Calculated properties

Calculations on the reaction Rh(CH2CHCH2)(CO)2* → Rh(CH2CHCH)(CO)2* + H* on Rh(211) precovered with 7.5 NH per nm² (1.07 nm² cell) with r2SCAN+rVV10//rev-vdW-DF2 (remark: the same calculation in rev-vdW-DF2 missed its lab check on clean surfaces' barriers; the layer rearranges into a higher form than its reference, and a lower one may exist; the slab's lower magnetic state isn't used) yield a transition-state energy relative to the adsorbed reactant of 1.08 eV and a transition-state energy relative to the gas-phase reactant of -1.64 eV.
Calculations on *BH3 → *BH2 + *H on N(CH3)2*-precovered Mo(321), 3.6 N(CH3)2* nm⁻² (lateral cell area: 1.11 nm²) with RPBE//rev-vdW-DF2 yield a transition-state energy relative to the adsorbed reactant of 0.02 eV and a TS energy shift, covered minus clean surface, gas-referenced of 0.38 eV.
Calculations on the elementary step CH3OH* → CH3O* + H* on Ru(0001) precovered with 1.9 cyclopentadienyl groups per nm² (lateral cell area: 1.59 nm²) with rev-vdW-DF2 (remark: this method missed its lab check on clean surfaces' barriers) yield a transition-state energy relative to the adsorbed reactant of 0.49 eV and an E_a of the reverse step, with the products adsorbed apart as the reference of 1.18 eV.
Calculations on the reaction Ir(cod)(Cp)* → Ir(Cp)* + cod* on Ir(211) precovered with 5.5 H per nm² (1.82 nm² cell, cod: 1,5-cyclooctadiene) with RPBE//rev-vdW-DF2 (remark: an adsorbate's ring lies on the surface, and has nearly left its metal; the barrier may be far too high, as the path may not begin at the reactant's lowest pose; DFT didn't follow the whole path; the reactant is unbound in this method, so this means little) yield a transition-state energy relative to the adsorbed reactant of 0.21 eV.